{"formula": "ZrCuGa2", "sg": "#123", "xc": "r²SCAN", "DOS at E_F [per eV per atom]": 0.32}
{"formula": "Ca2RuN2", "sg": "#12", "xc": "r²SCAN", "DOS at E_F [per eV per atom]": 0.38}
{"formula": "ordered Mg1.5Zn2.5Ga", "sg": "#15", "xc": "r²SCAN", "DOS at E_F [per eV per atom]": 0.27}
{"formula": "Hf6C4As", "sg": "#63", "xc": "r²SCAN", "DOS at E_F [per eV per atom]": 0.15}
{"formula": "Ca2MnGa3", "sg": "#63", "xc": "r²SCAN", "DOS at E_F [per eV per atom]": 0.30}
{"formula": "CaHf2Pt2", "sg": "I4/mmm", "xc": "r²SCAN", "DOS at E_F [per eV per atom]": 0.37}
{"formula": "Ag3In2Ga2", "sg": "#12", "xc": "r²SCAN", "DOS at E_F [per eV per atom]": 0.30}
{"formula": "Zr4CNS2", "sg": "#164", "xc": "r²SCAN", "DOS at E_F [per eV per atom]": 0.37}
{"formula": "Sc4InS2", "sg": "#63", "xc": "r²SCAN", "DOS at E_F [per eV per atom]": 0.65}
{"formula": "Sc3Zr4Al", "sg": "#71", "xc": "r²SCAN", "DOS at E_F [per eV per atom]": 0.80}
{"formula": "Mg2NiCuGa4", "sg": "#38", "xc": "r²SCAN", "DOS at E_F [per eV per atom]": 0.25}
{"formula": "Ca3LaSi8", "sg": "#115", "xc": "r²SCAN", "DOS at E_F [per eV per atom]": 0.27}